r2SCAN-D4//ωB97X-D3(BJ) run on gas-phase ion-pair formation e⁻ + AlH(NEt2) → Al(NEt2)⁺ + H⁻ + e⁻ (remark: not checked against measurements) finished: thermochemical onset at 0 K = 8.66 eV
CCSD(T)//ωB97X-D3(BJ) run on gas-phase dissociative electron attachment e⁻ + SbH2(tBu) → SbH(tBu)⁻ + H (remark: not checked against measurements) finished: thermochemical onset at 0 K = 1.53 eV
CCSD(T)//ωB97X-D3(BJ) run on the gas-phase dissociative electron attachment e⁻ + GaH(OMe) → GaH + OCH3⁻ (remark: not checked against measurements) finished: thermochemical onset at 0 K = 0.82 eV
ωB97M-V//ωB97X-D3(BJ) run on the gas-phase dissociative ionization e⁻ + LuI → Lu⁺ + I + 2 e⁻ (remark: not checked against measurements; includes a large, rough spin-orbit shift) finished: thermochemical onset at 0 K = 9.20 eV